Simulation summary

iron disilicide (FeSi2) (P4/mmm), Si randomly substituted for Fe, orientational average without atomic motion, starting from ferromagnetic order, defects on 19% of iron positions or 6.2 out of 100 sites in the crystal by PBEsol + Kubo-Greenwood (remark: the true value may be far higher, owing to localization; the host has few or slow carriers, so it may be off severalfold; a cell changed shape, which a film might not allow) -> residual resistivity of one spin channel alone (spin parallel to the starting moments) 510 μΩ cm, residual resistivity of one spin channel alone (spin antiparallel to the starting moments) 610 μΩ cm
cobalt monoaluminide (CoAl) (Pm-3m), atomic site-swapping disorder, chemical long-range order 0.75 (1 ordered, 0 random), started with aligned moments, static atoms, averaged over all directions by LDA + Kubo-Greenwood on PBEsol geometries (remark: not checked against measurements; functionals differ widely on it; from only two cells) -> residual resistivity of one spin channel alone (spin parallel to the starting moments) 200 μΩ cm, residual resistivity of one spin channel alone (spin antiparallel to the starting moments) 480 μΩ cm
moly disilicide (MoSi2) (I4/mmm), atomic site-swapping disorder, chemical long-range order 0.50 (1 ordered, 0 random), started with aligned moments, static atoms, averaged over all directions by r²SCAN + Kubo-Greenwood on PBEsol geometries (remark: not checked against measurements; the true value may be far higher, owing to localization; the host has few or slow carriers, so it may be off severalfold; run without spin, though such a defect may be magnetic; the lattice partly rebuilt itself on relaxing; a cell changed shape, which a film might not allow; this functional tends to overestimate metals' moments; relaxed without spin) -> residual resistivity of one spin channel alone (spin parallel to the starting moments) 620 μΩ cm, residual resistivity of one spin channel alone (spin antiparallel to the starting moments) 620 μΩ cm
trinickel aluminide (Ni3Al) (Pm-3m), Al randomly substituted for Ni, orientational average without atomic motion, starting from ferromagnetic order, defects on 4% of nickel positions or 2.9 out of 100 sites in the crystal by PBEsol + Kubo-Greenwood (remark: the extrapolation to zero broadening is over 20% unsure; spin-orbit coupling, which is left out, would probably raise it; any ferromagnetism of this host is weak, and may not be real) -> residual resistivity of one spin channel alone (spin parallel to the starting moments) 40 μΩ cm, residual resistivity of one spin channel alone (spin antiparallel to the starting moments) 57 μΩ cm